Within r²SCAN+rVV10//rev-vdW-DF2, the reaction Rh(EtCp)(chd)* + H* → Rh(chd)* + EtCpH* on Rh(211) precovered with 11.2 H per nm² (1.78 nm² cell, EtCpH: 1-ethylcyclopentadiene, chd: 1,3-cyclohexadiene) (remark: the same calculation in rev-vdW-DF2 missed its lab check on clean surfaces' barriers; an earlier saddle may be higher; the slab's lower magnetic state isn't used) is found to have an activation barrier with respect to the separately adsorbed reactants of 0.81 eV.